Simulation summary

ScTi3Si2 in No. 42 was studied in DFT-PBEsol, where its density of electronic states g(E) within roughly 0.2 eV on either side of the Fermi level equals 0.939 states/eV per atom. V4Zr in No. 87 was studied in DFT-PBEsol, where its density of electronic states g(E) within roughly 0.2 eV on either side of the Fermi level equals 1.596 states/eV per atom. Within WC, Li2CaAg2Sb2 in No. 166 is found to have a density of electronic states g(E) within roughly 0.2 eV on either side of the Fermi level of 0.131 states/eV per atom. α-CW2 in No. 164 was studied in DFT-HSE06, where its density of electronic states g(E) within roughly 0.2 eV on either side of the Fermi level equals 0.385 states/eV per atom, its average v_F equals 8.138 10⁵ m/s, its G_VRH equals 181.3 GPa, its aggregate Young's modulus Y (VRH) equals 463.2 GPa, its single-crystal elastic constant C11 equals 574.8 GPa and its single-crystal elastic constant C12 equals 183.9 GPa. When CW2 (phase not stated) is measured, the Young's modulus is 420.58 GPa. Within MS-B86bl, TiFe2Si3 in Cmmm is found to have a density of electronic states g(E) within roughly 0.2 eV on either side of the Fermi level of 0.632 states/eV per atom. Ca3YPt4 in No. 139 (uniaxial [001] strain of -0.75%) was studied in AM05, where its density of electronic states g(E) within roughly 0.2 eV on either side of the Fermi level equals 0.313 states/eV per atom. Ti5WRu4 in No. 123 (pressure: 2 GPa) was studied in DFT-PBEsol, where its density of electronic states g(E) within roughly 0.2 eV on either side of the Fermi level equals 0.466 states/eV per atom. Within LDA (VWN), PuZn2 in No. 227 is found to have a density of electronic states g(E) within roughly 0.2 eV on either side of the Fermi level of 1.868 states/eV per atom, a spin polarization P close to the Fermi level of 73.05 % and a largest local magnetic moment (spin contribution) of 4.903 μB. Within revTPSS, IrNiCuAl in No. 47 is found to have a density of electronic states g(E) within roughly 0.2 eV on either side of the Fermi level of 0.758 states/eV per atom and an average v_F of 3.226 10⁵ m/s. Within DFT-r2SCAN, Nb5MnRh4 in No. 123 is found to have a density of electronic states g(E) within roughly 0.2 eV on either side of the Fermi level of 0.746 states/eV per atom. Within DFT-r2SCAN, Ni3Ga in No. 139 ([110] axis strained by +1.5%, remaining dimensions unchanged) (remark: doubtful: the average over energy may be far from the value at the Fermi level itself, and can even change the other way) is found to have a density of electronic states g(E) within roughly 0.2 eV on either side of the Fermi level of 1.333 states/eV per atom. IrPtNi2Al4 in No. 166 was studied in DFT (LDA), where its density of electronic states g(E) within roughly 0.2 eV on either side of the Fermi level equals 0.394 states/eV per atom. Within DFT (LDA), vanadium(III) sulfide in No. 167 is found to have a density of electronic states g(E) within roughly 0.2 eV on either side of the Fermi level of 0.615 states/eV per atom. Within DFT-HSE06, V3Fe in No. 223 is found to have a density of electronic states g(E) within roughly 0.2 eV on either side of the Fermi level of 0.552 states/eV per atom, a G_VRH of 79.63 GPa, an aggregate Young's modulus Y (VRH) of 216.0 GPa, a single-crystal elastic constant C11 of 453.9 GPa, a single-crystal elastic constant C12 of 149.3 GPa and a single-crystal elastic constant C44 of 49.98 GPa. Ca2SnN2 in C2/m (on the lattice of Ca2FeN2) was studied in MS0 (remark: doubtful: the average over energy may be far from the value at the Fermi level itself, and can even change the other way), where its density of electronic states g(E) within roughly 0.2 eV on either side of the Fermi level equals 0.093 states/eV per atom. AuCuIn2Si4 in No. 156 was studied in BLYP (remark: doubtful), where its density of electronic states g(E) within roughly 0.2 eV on either side of the Fermi level equals 0.440 states/eV per atom. Pt4CuZn3 in No. 139 (under biaxial strain of +3% in the (110) plane) was studied in DFT-PBEsol, where its density of electronic states g(E) within roughly 0.2 eV on either side of the Fermi level equals 0.293 states/eV per atom, its total energy per atom referenced to zero strain equals 24.60 meV/atom and its average in-plane stress (σ_xx + σ_yy)/2 (tensile > 0) equals 9.253 GPa. Within WC, Ag8Al in No. 12 (remark: doubtful) is found to have a density of electronic states g(E) within roughly 0.2 eV on either side of the Fermi level of 0.248 states/eV per atom. Zn3CuS4 in No. 215 (uniaxial [111] strain of +2%) was studied in DFT-r2SCAN, where its density of electronic states g(E) within roughly 0.2 eV on either side of the Fermi level equals 0.622 states/eV per atom, its total energy per atom referenced to zero strain equals 2.297 meV/atom and its applied uniaxial stress (σ > 0 for tension) equals 1.968 GPa. Within rev-vdW-DF2, MgNb2C in No. 160 is found to have a density of electronic states g(E) within roughly 0.2 eV on either side of the Fermi level of 0.564 states/eV per atom and an average v_F of 2.530 10⁵ m/s. Ba4Mg3Li in No. 123 was studied in AM05, where its density of electronic states g(E) within roughly 0.2 eV on either side of the Fermi level equals 0.988 states/eV per atom. Within DFT-r2SCAN, Mg6BiSbN in No. 216 (under biaxial strain of +2% in the (001) plane) is found to have a density of electronic states g(E) within roughly 0.2 eV on either side of the Fermi level of 0.382 states/eV per atom, a total energy per atom referenced to zero strain of 1.129 meV/atom and an average in-plane stress (σ_xx + σ_yy)/2 (tensile > 0) of 0.655 GPa. SrHg2P2 in No. 164 was studied in WC, where its density of electronic states g(E) within roughly 0.2 eV on either side of the Fermi level equals 0.052 states/eV per atom. Ge4SSeTe2 in No. 115 was studied in WC, where its density of electronic states g(E) within roughly 0.2 eV on either side of the Fermi level equals 0.316 states/eV per atom.